DFT results

Sr3Ag4Si4 (space group Immm) by r2SCAN meta-GGA (remark: metallic, and in good metals electrons carry most of the heat) => B/G 1.96, speed of longitudinal sound waves 4.48 km/s, S-wave velocity VS 2.47 km/s, average sound velocity 2.75 km/s, ΘD 289 K, minimum lattice thermal conductivity κ_min 0.65 W m⁻¹ K⁻¹
La2Pt4Ga3P (space group P-4m2) by r2SCAN meta-GGA (remark: metallic, and in good metals electrons carry most of the heat) => B/G 7.24, speed of longitudinal sound waves 3.72 km/s, S-wave velocity VS 1.27 km/s, average sound velocity 1.44 km/s, ΘD 161 K, minimum lattice thermal conductivity κ_min 0.49 W m⁻¹ K⁻¹